DFT results

Crystal & Space group & Functional & Result \\
\hline
hexagonal Ga2Cs3F9 & P63/mmc, no. 194 & DFT-r2SCAN & centroid of the Cs-projected phonon DOS 64 cm-1; centroid of the Ga-projected phonon DOS 246 cm-1; centroid of the F-projected phonon DOS 282 cm-1 \\
CuInSeS & R3m & DFT-r2SCAN & centroid of the Cu-projected phonon DOS 117 cm-1; centroid of the In-projected phonon DOS 114 cm-1; centroid of the Se-projected phonon DOS 155 cm-1; centroid of the S-projected phonon DOS 237 cm-1 \\
sillenite-type VBi12O20 & - & r²SCAN+U & centroid of the Bi-projected phonon DOS 101 cm-1; centroid of the V-projected phonon DOS 391 cm-1; centroid of the O-projected phonon DOS 354 cm-1 \\
tetragonal BaBr2F8 (barium tetrafluorobromate) & I-4, no. 82 & DFT-r2SCAN & centroid of the Ba-projected phonon DOS 85 cm-1; centroid of the Br-projected phonon DOS 217 cm-1; centroid of the F-projected phonon DOS 242 cm-1 \\
Ag2NiO2 & R-3m & r²SCAN+U & centroid of the Ag-projected phonon DOS 110 cm-1; centroid of the Ni-projected phonon DOS 256 cm-1; centroid of the O-projected phonon DOS 306 cm-1 \\
Sr2RhRuO6 & R-3 & DFT-r2SCAN & centroid of the phonon DOS 309 cm-1; TD derived from the average phonon frequency 594 K; largest phonon band gap 74 cm-1; zero-point vibrational energy (ZPVE) 57.6 meV per atom; specific heat at constant volume at 298 K 0.425 J g⁻¹ K⁻¹ \\
monoclinic Cu3NaF7 & C2/c, no. 15 & DFT-r2SCAN & centroid of the Na-projected phonon DOS 158 cm-1; centroid of the Cu-projected phonon DOS 216 cm-1; centroid of the F-projected phonon DOS 290 cm-1 \\
rhombohedral Y2CS & R-3m, no. 166 & DFT-r2SCAN & centroid of the phonon DOS 246 cm-1; TD derived from the average phonon frequency 471 K; largest phonon band gap 0 cm-1; zero-point vibrational energy (ZPVE) 45.7 meV per atom; specific heat at constant volume at 298 K 0.394 J g⁻¹ K⁻¹ \\
Pt3Ge2 & Pnma & DFT-r2SCAN & centroid of the Pt-projected phonon DOS 100 cm-1; centroid of the Ge-projected phonon DOS 169 cm-1 \\
trigonal Cu3YS3 & P-31m, no. 162 & DFT-r2SCAN & centroid of the Y-projected phonon DOS 146 cm-1; centroid of the Cu-projected phonon DOS 105 cm-1; centroid of the S-projected phonon DOS 257 cm-1 \\
orthorhombic lithium vanadyl phosphate & - & r²SCAN+U & centroid of the Li-projected phonon DOS 323 cm-1; centroid of the V-projected phonon DOS 351 cm-1; centroid of the P-projected phonon DOS 645 cm-1; centroid of the O-projected phonon DOS 504 cm-1 \\
trigonal AlInTeO6 & P-31c, no. 163 & DFT-r2SCAN & centroid of the In-projected phonon DOS 163 cm-1; centroid of the Al-projected phonon DOS 427 cm-1; centroid of the Te-projected phonon DOS 269 cm-1; centroid of the O-projected phonon DOS 500 cm-1 \\